r2SCAN+rVV10 run on B1 lead monotelluride, neutral lead-site vacancy finished: change in total supercell magnetisation on introducing a vacancy = 0.00 μ_B
the study of doping limits (r2SCAN, against HSE06's band edges) run on RbScO2 (P63/mmc) finished: p-type doping limit above the VBM = 0.57 eV, n-type doping limit (E_CBM − E_F) = 1.94 eV